compound & case & theory & remark & result \\
\hline
SiH$_2$I$_2$* dissociation into SiH$_2$I* and I* on Si-terminated Mo$_3$Si(110) with 17.0 preadsorbed O atoms per nm² & cell cross-section 1.35 nm^2 & harmonic transition-state theory on r²SCAN+rVV10//rev-vdW-DF2 & the same calculation in rev-vdW-DF2 missed its lab check on clean surfaces' barriers; the surface itself rearranges; the layer rearranges into a lower form than its reference; it may split as it lands; the layer has a lower arrangement that the search missed; counts from the reactant's rearranged layer; the top may be too high, as its layer is in a higher form than the reactant's; the search may have missed a lower arrangement of the layer; may include a further rebuilding of the surface; only an estimate, as no saddle converged & decadic logarithm of the forward rate coefficient in s⁻¹ at 200 °C -1.0; decadic logarithm of the forward rate coefficient in s⁻¹ at 300 °C 1.4; decadic logarithm of the forward rate coefficient in s⁻¹ at 400 °C 3.2 \\
*CH$_3$CH(CH$_3$)OH → *CH$_3$CH(CH$_3$)O + *H on CH$_2$CHCH$_2$*-precovered Ir(111), 2.9 CH$_2$CHCH$_2$* nm⁻² & cell cross-section 1.03 nm^2 & harmonic transition-state theory on optB88-vdW//rev-vdW-DF2 & the same calculation in rev-vdW-DF2 missed its lab check on clean surfaces' barriers; the layer rearranges into a higher form than its reference, and a lower one may exist; may be too fast, as any rise to the separated fragments isn't counted & decadic logarithm of the forward rate coefficient in s⁻¹ at 200 °C 8.4; decadic logarithm of the forward rate coefficient in s⁻¹ at 300 °C 9.1; decadic logarithm of the forward rate coefficient in s⁻¹ at 400 °C 9.6 \\
elementary step Al(C$_2$H$_5$)F* + * → AlF* + C$_2$H$_5$* on Al-terminated Ni$_2$Al$_3$(10$\bar{1}$1) & - & harmonic transition-state theory on rev-vdW-DF2 & this method missed its lab check on barriers; the barrier may be too low, as DFT didn't follow the whole path & decadic logarithm of the forward rate coefficient in s⁻¹ at 200 °C 8.4; decadic logarithm of the forward rate coefficient in s⁻¹ at 300 °C 9.1; decadic logarithm of the forward rate coefficient in s⁻¹ at 400 °C 9.6; log10 of the reverse rate constant in s⁻¹ at 300 °C, per site at unit coverages 5.7 \\
reaction NH* + O* → OH* + N* on Si-terminated CoSi2(111) precovered with 9.9 N per nm² & cell cross-section 1.12 nm^2 & harmonic transition-state theory on r²SCAN+rVV10//rev-vdW-DF2 & the same calculation in rev-vdW-DF2 missed its lab check on clean surfaces' barriers; the surface itself rearranges; the layer rearranges into a higher form than its reference, and a lower one may exist; an adsorbed state may be short-lived; the program warned about an electronic state; may include a further rebuilding of the surface; a lower minimum lies just before the saddle & log10 of the forward rate coefficient in s⁻¹ per surface site at 200 °C, for unit coverages of the reactants 8.8; log10 of the forward rate coefficient in s⁻¹ per surface site at 300 °C, for unit coverages of the reactants 9.6; log10 of the forward rate coefficient in s⁻¹ per surface site at 400 °C, for unit coverages of the reactants 10.2 \\
SiH$_2$I$_2$* → SiHI$_2$* + H* step on Ni/Si-terminated NiSi(111) carrying 0.6 preadsorbed 1,4-diisopropyl-1,4-diazabutadiene (iPr-dad) ligands per nm² & 1.54 nm² cell, iPr-dad: 1,4-diisopropyl-1,4-diazabutadiene & harmonic transition-state theory on rev-vdW-DF2 & this method missed its lab check on clean surfaces' barriers; an adsorbed state may be short-lived; a lower path, on which other bonds change too, may exist; further bonds break past the saddle & decadic logarithm of the forward rate coefficient in s⁻¹ at 200 °C 1.3; decadic logarithm of the forward rate coefficient in s⁻¹ at 300 °C 3.4; decadic logarithm of the forward rate coefficient in s⁻¹ at 400 °C 4.8 \\
reaction Rh(Me-amd)(CO)2* → Rh(Me-amd)(CO)* + CO* on Rh(111) precovered with 10.2 H per nm² & 1.57 nm² cell, Me-amd: N,N'-dimethylacetamidinate & harmonic transition-state theory on optB88-vdW//rev-vdW-DF2 & the same calculation in rev-vdW-DF2 missed its lab check on clean surfaces' barriers; a ligand is bound by another atom than usual; may be too fast, as any rise to the separated fragments isn't counted & decadic logarithm of the forward rate coefficient in s⁻¹ at 200 °C 12.0; decadic logarithm of the forward rate coefficient in s⁻¹ at 300 °C 12.1; decadic logarithm of the forward rate coefficient in s⁻¹ at 400 °C 12.2 \\
detachment of the dmap ligand from AlH(dmap)* on NiAl(100) (Al-terminated) & dmap: 1-dimethylamino-2-propoxide & harmonic transition-state theory on r²SCAN+rVV10//rev-vdW-DF2 & the same calculation in rev-vdW-DF2 missed its lab check on barriers & decadic logarithm of the forward rate coefficient in s⁻¹ at 200 °C -3.0; decadic logarithm of the forward rate coefficient in s⁻¹ at 300 °C -0.2; decadic logarithm of the forward rate coefficient in s⁻¹ at 400 °C 1.8; log10 of the reverse rate constant in s⁻¹ at 300 °C, per site at unit coverages -0.4 \\
reaction Mo(CH2CHCH2)Cp(CO)2* + O* → Mo(CH2CHCH2)Cp(CO)* + CO2* on Mo(111) & - & harmonic transition-state theory on optB88-vdW//rev-vdW-DF2 & the same calculation in rev-vdW-DF2 missed its lab check on barriers; the barrier may be far too high, as the path may not begin at the reactant's lowest pose; only an estimate, as no saddle converged & log10 of the forward rate coefficient in s⁻¹ per surface site at 200 °C, for unit coverages of the reactants -4.9; log10 of the forward rate coefficient in s⁻¹ per surface site at 300 °C, for unit coverages of the reactants -1.5; log10 of the forward rate coefficient in s⁻¹ per surface site at 400 °C, for unit coverages of the reactants 0.9 \\
reaction RuO$_3$(OH)* + H* → RuO$_3$* + H$_2$O* on the Al/Ru-terminated RuAl(110) surface & - & harmonic transition-state theory on RPBE//rev-vdW-DF2 & the saddle is only one stage's, and another may be higher; DFT didn't follow the whole path & log10 of the forward rate coefficient in s⁻¹ per surface site at 200 °C, for unit coverages of the reactants -1.3; log10 of the forward rate coefficient in s⁻¹ per surface site at 300 °C, for unit coverages of the reactants 1.0; log10 of the forward rate coefficient in s⁻¹ per surface site at 400 °C, for unit coverages of the reactants 2.7; log10 of the reverse rate constant in s⁻¹ at 300 °C, per site at unit coverages 3.5 \\
reaction CuI* + Al* → AlI* + Cu* on Al/Cu-terminated η2-CuAl(001) (axes b < c < a) & - & harmonic transition-state theory on optB88-vdW//rev-vdW-DF2 & the same calculation in rev-vdW-DF2 missed its lab check on barriers & log10 of the forward rate coefficient in s⁻¹ per surface site at 200 °C, for unit coverages of the reactants 6.0; log10 of the forward rate coefficient in s⁻¹ per surface site at 300 °C, for unit coverages of the reactants 7.1; log10 of the forward rate coefficient in s⁻¹ per surface site at 400 °C, for unit coverages of the reactants 7.9; log10 of the reverse rate constant in s⁻¹ at 300 °C, per site at unit coverages 10.6 \\
CH$_3$O* + NH$_3$* → CH$_3$OH* + NH$_2$* on HfN(100) (Hf/N termination) & - & harmonic transition-state theory on optB88-vdW//rev-vdW-DF2 & the same calculation in rev-vdW-DF2 missed its lab check on barriers; a lower minimum lies just before the saddle & log10 of the forward rate coefficient in s⁻¹ per surface site at 200 °C, for unit coverages of the reactants 0.8; log10 of the forward rate coefficient in s⁻¹ per surface site at 300 °C, for unit coverages of the reactants 2.7; log10 of the forward rate coefficient in s⁻¹ per surface site at 400 °C, for unit coverages of the reactants 4.0 \\
the reaction Ru(C2H5)Cp(CO)2* → Ru(C2H4)Cp(CO)2* + H* on Ru(0001) precovered with 5.0 O per nm² & 1.59 nm² cell & harmonic transition-state theory on optB88-vdW//rev-vdW-DF2 & the same calculation in rev-vdW-DF2 missed its lab check on clean surfaces' barriers; may be too fast, as any rise to the separated fragments isn't counted & decadic logarithm of the forward rate coefficient in s⁻¹ at 200 °C 2.7; decadic logarithm of the forward rate coefficient in s⁻¹ at 300 °C 4.3; decadic logarithm of the forward rate coefficient in s⁻¹ at 400 °C 5.4 \\